DFT results

amorphous multicomponent oxide with In, Ga and Zn cations in a mole ratio of 1:2:1, In atom (neighbours O at 2.10, 2.14, 2.16 and 2.17 Å; nearest metal Ga at 2.98 Å; 1.85 Å from the defect) at an O vacancy (charge +1; the missing O was bonded to 1 In and 2 Ga; nearest metals Ga at 1.7 Å, In at 1.8 Å, Ga at 2.8 Å, Zn at 3.3 Å and Ga at 3.4 Å) by r²SCAN (remark: a learned potential made the glass; this form is never the stable one in HSE06) => l = 0 component of the spin population in the atom's PAW augmentation sphere 0.075 electrons, p-electron spin moment of the atom within its PAW sphere 0.059 electrons, net spin of d character in the atom's projector augmented-wave sphere 0.008 electrons
amorphous multicomponent oxide with In, Ga and Zn cations in a mole ratio of 1:1:2, O atom (of a hydroxyl; neighbours Zn at 1.93 Å (which has 4 O), Zn at 2.05 Å (5 O), Zn at 2.06 Å (4 O); H at 0.984 Å; 0.98 Å from the defect) at interstitial H (charge +1; as a hydroxyl; nearest metals Zn at 2.3 Å, Zn at 2.6 Å, Zn at 2.6 Å, In at 2.7 Å and In at 2.8 Å) by LAK ΔSCF on r²SCAN geometries (remark: a learned potential made the glass; without the cell's charged background, about 0.2 eV higher per unit of positive charge) => ΔEB(O 1s) with respect to the pristine-film O average 1.37 eV
alpha-As2Te3 (C2/m), substitutional copper on the arsenic site, Wyckoff position 4i, 6-fold coordinated by Te, average bond length 2.87 Å by r²SCAN+rVV10 (remark: this charge state isn't settled) => closest copper–tellurium distance, charge state +2 2.53 Å, Δr(Cu) from the lattice site, q = +2 0.19 Å, closest copper–tellurium distance, charge state -2 2.49 Å, Δr(Cu) from the lattice site, q = -2 0.70 Å
near-interface N vacancy in Al2O3/GaN(0001), 6.2 Å into the GaN from interface 2, the N face, (000-1), of GaN against Al2O3, total charge +1, reaction: the N vacancy + H2 → 2 H on its cations by r²SCAN + harmonic transition-state theory (remark: one path at one site in one model; only H's modes are counted; no tunnelling; not checked against measurements) => KIE (kH/kD) of the reverse reaction at 125 °C 1.4, KIE (kH/kD) of the reverse reaction at 400 °C 1.4
beta-Si3N4, substitutional tantalum on the silicon site, +1 charge state, 1 × 10²⁰ defects per cm³, excluding scattering by free carriers, isotropic average by HSE06 (partly with r²SCAN force constants) + T-matrix and Boltzmann transport (remark: the same calculation in r2SCAN missed its lab check on dopants that give free carriers; the defect's scattering is probably a little low; this method makes the pure crystal's conductivity far too high) => additional thermal resistivity at 300 K 12 m K/kW
bare W(110), (cyclopentadienyl)trimethoxohafnium adsorbed on a full inhibitor layer of butanethiol (bound by BuSH → C4H9* + S* + ½ H2; 2.7 per nm²), less one molecule per cell,, 1.48 nm² cell by optB88-vdW//r²SCAN+rVV10 (remark: not checked against measurements) => adsorption energy for molecular (undissociated) adsorption, negative if favorable -1.16 eV
(301)[010] symmetric tilt grain boundary in θ-CuAl2 by GGA-PBEsol (remark: not checked against measurements) => separation work 2.52 J/m²
Hf0.5Zr0.5O2:Eu (18.8 cat%) in the monoclinic P21/c phase with compensating V_O on 4.69% of sites, no applied stress, one SQS realization with cell contents Hf13Zr13Eu6O61 by HSE (remark: not checked against measurements) => mean electronic dielectric constant 4.23
Hf adatom on a free-standing 1H-WS2 monolayer with two neighbouring V_S2 column vacancies, top and bottom S missing in each by RPBE on r²SCAN+rVV10 geometries (remark: the same calculation in r2SCAN+rVV10 missed its lab check) => −ΔE_ads at the most stable site, relative to the free atom 5.44 eV, transition-state energy relative to the isolated atom, for passage through the sheet -1.87 eV, energy at the global minimum site vs. adatom on the pristine sheet -4.11 eV, ΔETS for passing through the sheet (ref. adatom on pristine sheet) -0.54 eV
gallium zinc oxide (amorphous, 2 Ga per 1 Zn), O atom (bonded to 3 Ga at 1.87 to 1.93 Å) (the lower in coupling of 2 such), pristine, quenched model 1 by LAK on r²SCAN geometries (remark: such values missed their lab check; a learned potential made the glass) => ¹⁷O quadrupolar coupling constant C_Q 5.19 MHz
layered hexagonal (held flat) ZnO with Ca on 33.3% of the cation sites, stress-free, one quasi-random Zn32Ca16O48 cell by r²SCAN+rVV10 (remark: not checked against measurements) => energy relative to the wurtzite phase 51.4 meV per formula unit
bare hexagonal La2O3(0001), reaction SiMe3(NMe2) → SiMe3* + NMe2* (dissociative adsorption), A = 1.20 nm² per surface cell by HSE06-D3(BJ)//r²SCAN+rVV10 (remark: not checked against measurements) => adsorption energy before reaction, E(adsorbed) − E(separated) -1.20 eV, overall reaction energy, from the separated reactants to the product -1.53 eV, reaction energy relative to the separated reactants, product at the best site found -1.55 eV
reaction Ru(dmbd)* + O* → Ru(CH3C(CH2)C(CH2)CH2)* + OH* on Ru(10-15), dmbd: 2,3-dimethylbutadiene by r²SCAN+rVV10//rev-vdW-DF2 (remark: this method puts whole depositions too far uphill) => reaction energy relative to isolated adsorbed species, without coadsorbate interactions -0.22 eV
ordered Hf0.5Zr0.5O2 (P-1), substitutional gallium on the zirconium site, alloy with ordered site occupancies by DD-RSH-CAM (remark: a charge may not be stable; the carriers may be the host's own; this method missed its lab check) => (-1/-2) charge transition level above the VBM 6.14 eV, (-1/-2) charge transition level below the CBM 0.37 eV, (-2/-3) charge transition level above the VBM 6.17 eV, (-2/-3) charge transition level below the CBM 0.34 eV
HN(CH3)2(ads) → CH3NHCH2(ads) + H(ads) on the Ir(111) surface by harmonic transition-state theory on rev-vdW-DF2 (remark: this method missed its lab check on barriers) => decadic logarithm of the forward rate coefficient in s⁻¹ at 200 °C 5.7, decadic logarithm of the forward rate coefficient in s⁻¹ at 300 °C 6.9, decadic logarithm of the forward rate coefficient in s⁻¹ at 400 °C 7.8, log10 of the reverse rate constant in s⁻¹ at 300 °C, per site at unit coverages 4.1, log10 γ at 300 °C, γ = reaction probability per gas-surface collision 0.0
hydrogenated amorphous silicon nitride (SiN:H) with 20% H (modelled as Si44N62H26), reaction Si-H + NH3 → Si-NH2 + H2 of one molecule with one Si-H bond, at one 1.48 Å bond picked for a low transition state, with the attacked Si bonded to H at 1.48, N at 1.78, N at 1.81 and N at 1.82 Å, and the leaving H to 1 Si, before the molecule comes by r²SCAN+rVV10 (remark: the glass is a bond-switching model) => net charge on the attacked Si by Bader partitioning 2.96 e, atoms-in-molecules (AIM) net charge of the leaving hydrogen -0.66 e